compound  case  method  remark  result
amorphous indium-zinc oxide (5:1 In:Zn)  In atom (bonded to 5 O at 2.11 to 2.28 Å), defect-free, quenched sample 3  r2SCAN with semicore states  such values missed their lab check, which had only other elements; a learned potential made the glass  quadrupole coupling C_Q of ¹¹⁵In 330 MHz
amorphous phase of In-Ga-Zn-O with 3:2:1 cation stoichiometry  In atom (bonded to 6 O; 3.95 Å from the defect) at an O vacancy holding two H (charge 0; as two H on metals; the missing O was bonded to 1 In and 2 Ga; nearest metals Ga at 2.1 Å, In at 2.1 Å, Ga at 2.4 Å, Ga at 3.2 Å and In at 3.7 Å)  HSE06 on r2SCAN geometries  such values missed their lab check, which had only other elements; a learned potential made the glass  quadrupole coupling C_Q of ¹¹⁵In 131 MHz
amorphous In2O3 (a-In2O3)  In atom (bonded to 6 O; 3.02 Å from the defect) at interstitial H (charge -1; as H on metal; nearest metals In at 1.9 Å, In at 2.0 Å, In at 2.8 Å, In at 3.0 Å and In at 3.3 Å)  r2SCAN  such values missed their lab check, which had only other elements; a learned potential made the glass; usually not the lowest form at this charge  quadrupole coupling C_Q of ¹¹⁵In -265 MHz; field-gradient asymmetry η 0.65
amorphous indium-zinc oxide (2:1 In:Zn)  In atom (bonded to 5 O; 2.73 Å from the defect) at an O vacancy (charge +2; the missing O was bonded to 3 In and 1 Zn; nearest metals In at 2.3 Å, Zn at 2.4 Å, In at 2.7 Å, In at 2.8 Å and In at 3.0 Å)  LAK on r2SCAN geometries  such values missed their lab check, which had only other elements; a learned potential made the glass; includes a lasting rearrangement of the glass  quadrupole coupling C_Q of ¹¹⁵In -305 MHz
amorphous In-Ga oxide (In:Ga = 3:1)  In atom (bonded to 6 O; 3.68 Å from the defect) at an O vacancy holding two H (charge +2; as one H on metal and a hydroxyl; the missing O was bonded to 3 In and 1 Ga; nearest metals Ga at 2.0 Å, In at 2.1 Å, In at 2.2 Å, In at 2.4 Å and In at 3.6 Å)  HSE06 on r2SCAN geometries  such values missed their lab check, which had only other elements; a learned potential made the glass  quadrupole coupling C_Q of ¹¹⁵In 244 MHz
amorphous indium-gallium oxide (2:1 In:Ga)  In atom (bonded to 6 O; 3.32 Å from the defect) at an O vacancy with one H 4.4 Å away (charge +1; as H on metal; the missing O was bonded to 1 In and 2 Ga; the metals nearest to the vacant site are Ga at 2.1 Å, Ga at 2.5 Å, In at 2.7 Å, In at 3.1 Å and Ga at 3.2 Å)  r2SCAN  such values missed their lab check, which had only other elements; a learned potential made the glass  quadrupole coupling C_Q of ¹¹⁵In -227 MHz; field-gradient asymmetry η 0.38